DFT results

Q: What does rev-vdW-DF2 give for nickel dibromide (R-3m) (remark: open d shells are described poorly without a U)?
A: The highest phonon frequency, without LO-TO splitting is 206 cm-1, the zero-point energy is 0.025 eV/atom and the vibrational entropy at 298 K per mole of formula units is 115.6 J/(mol K).

Task: estimate the rev-vdW-DF2 result for B2 AlSc (Pm-3m).
Answer: highest phonon frequency, without LO-TO splitting 340 cm-1, zero-point energy 0.040 eV/atom and vibrational entropy at 298 K per mole of formula units 55.0 J/(mol K)

Q: What does rev-vdW-DF2 give for MoO2Cl2 (Cc) (remark: has imaginary modes)?
A: The highest phonon frequency, without LO-TO splitting is 1001 cm-1, the zero-point energy is 0.056 eV/atom and the vibrational entropy at 298 K per mole of formula units is 136.8 J/(mol K).

Task: estimate the rev-vdW-DF2 result for niobium boride (Nb3B2) (P4/mbm).
Answer: highest phonon frequency, without LO-TO splitting 636 cm-1, zero-point energy 0.063 eV/atom and vibrational entropy at 298 K per mole of formula units 92.0 J/(mol K)

Q: What does rev-vdW-DF2 give for epsilon-hafnium(II) hydride (I4/mmm)?
A: The highest phonon frequency, without LO-TO splitting is 1382 cm-1, the zero-point energy is 0.157 eV/atom and the vibrational entropy at 298 K per mole of formula units is 41.3 J/(mol K).

Q: What does rev-vdW-DF2 give for RuAl6 (Cmcm) (remark: has imaginary modes)?
A: The highest phonon frequency, without LO-TO splitting is 436 cm-1, the zero-point energy is 0.042 eV/atom and the vibrational entropy at 298 K per mole of formula units is 188.0 J/(mol K).

Task: estimate the rev-vdW-DF2 result for the Mo-Al compound MoAl5 (P6322).
Answer: highest phonon frequency, without LO-TO splitting 397 cm-1, zero-point energy 0.045 eV/atom and vibrational entropy at 298 K per mole of formula units 143.1 J/(mol K)

Task: estimate the rev-vdW-DF2 result for Cr23C6-type Co23B6 (remark: a lower electronic state may exist).
Answer: highest phonon frequency, without LO-TO splitting 576 cm-1, zero-point energy 0.051 eV/atom and vibrational entropy at 298 K per mole of formula units 671.3 J/(mol K)

Q: What does rev-vdW-DF2 give for anti-rutile dititanium nitride?
A: The highest phonon frequency, without LO-TO splitting is 641 cm-1, the zero-point energy is 0.067 eV/atom and the vibrational entropy at 298 K per mole of formula units is 52.5 J/(mol K).

Q: What does rev-vdW-DF2 give for zirconium dodecaboride (Fm-3m)?
A: The highest phonon frequency, without LO-TO splitting is 1090 cm-1, the zero-point energy is 0.116 eV/atom and the vibrational entropy at 298 K per mole of formula units is 123.3 J/(mol K).

Task: estimate the rev-vdW-DF2 result for Ti7Cl16 (Pnnm) (remark: open d shells are described poorly without a U).
Answer: highest phonon frequency, without LO-TO splitting 406 cm-1, zero-point energy 0.039 eV/atom and vibrational entropy at 298 K per mole of formula units 669.6 J/(mol K)

Q: What does rev-vdW-DF2 give for cubic trihafnium tetranitride (I-43d)?
A: The highest phonon frequency, without LO-TO splitting is 706 cm-1, the zero-point energy is 0.066 eV/atom and the vibrational entropy at 298 K per mole of formula units is 140.8 J/(mol K).

Task: estimate the rev-vdW-DF2 result for molybdenum phosphide (Mo4P3) (Pnma).
Answer: highest phonon frequency, without LO-TO splitting 457 cm-1, zero-point energy 0.047 eV/atom and vibrational entropy at 298 K per mole of formula units 168.8 J/(mol K)

Q: What does rev-vdW-DF2 give for scandium chloride (Sc7Cl12) (R-3) (remark: has imaginary modes; its phonons are doubtful; open d shells are described poorly without a U)?
A: The highest phonon frequency, without LO-TO splitting is 326 cm-1, the zero-point energy is 0.034 eV/atom and the vibrational entropy at 298 K per mole of formula units is 598.9 J/(mol K).

Task: estimate the rev-vdW-DF2 result for Zr3O (R-3c).
Answer: highest phonon frequency, without LO-TO splitting 441 cm-1, zero-point energy 0.042 eV/atom and vibrational entropy at 298 K per mole of formula units 110.1 J/(mol K)

Task: estimate the rev-vdW-DF2 result for monoclinic Pt3Si.
Answer: highest phonon frequency, without LO-TO splitting 395 cm-1, zero-point energy 0.029 eV/atom and vibrational entropy at 298 K per mole of formula units 148.1 J/(mol K)

Task: estimate the rev-vdW-DF2 result for Cr3Si-type trimolybdenum silicide.
Answer: highest phonon frequency, without LO-TO splitting 347 cm-1, zero-point energy 0.042 eV/atom and vibrational entropy at 298 K per mole of formula units 103.0 J/(mol K)

Task: estimate the rev-vdW-DF2 result for spinel tricobalt tetraoxide (remark: open d shells are described poorly without a U).
Answer: highest phonon frequency, without LO-TO splitting 632 cm-1, zero-point energy 0.076 eV/atom and vibrational entropy at 298 K per mole of formula units 103.3 J/(mol K)

Task: estimate the rev-vdW-DF2 result for CrB-type AlHf.
Answer: highest phonon frequency, without LO-TO splitting 391 cm-1, zero-point energy 0.036 eV/atom and vibrational entropy at 298 K per mole of formula units 64.2 J/(mol K)

Q: What does rev-vdW-DF2 give for FeB-type hafnium monosilicide (Pnma)?
A: The highest phonon frequency, without LO-TO splitting is 402 cm-1, the zero-point energy is 0.042 eV/atom and the vibrational entropy at 298 K per mole of formula units is 55.4 J/(mol K).

Q: What does rev-vdW-DF2 give for titanium monophosphide (P63/mmc)?
A: The highest phonon frequency, without LO-TO splitting is 421 cm-1, the zero-point energy is 0.052 eV/atom and the vibrational entropy at 298 K per mole of formula units is 42.4 J/(mol K).

Task: estimate the rev-vdW-DF2 result for copper diphosphide (P21/c).
Answer: highest phonon frequency, without LO-TO splitting 476 cm-1, zero-point energy 0.047 eV/atom and vibrational entropy at 298 K per mole of formula units 78.6 J/(mol K)

Q: What does rev-vdW-DF2 give for L12 trinickel aluminide?
A: The highest phonon frequency, without LO-TO splitting is 342 cm-1, the zero-point energy is 0.041 eV/atom and the vibrational entropy at 298 K per mole of formula units is 105.6 J/(mol K).

Task: estimate the rev-vdW-DF2 result for molybdenum(III) iodide (P63/mcm) (remark: has imaginary modes; open d shells are described poorly without a U).
Answer: highest phonon frequency, without LO-TO splitting 196 cm-1, zero-point energy 0.019 eV/atom and vibrational entropy at 298 K per mole of formula units 189.2 J/(mol K)